a free-standing (100) slab of tetragonal (P42/nmc) HfO2 with 8 cation layers (clean (2×1) slab, indexed to a 3.6 Å × 3.6 Å × 5.2 Å cell) was studied in r2SCAN+rVV10 (remark: this method missed its lab check; it may have no barrier to the lower form; only metastable), where its percentage change from bulk in the separation of cation layers 7 and 8 (labelled from the surface whose vacuum level is higher) equals -15.2 %.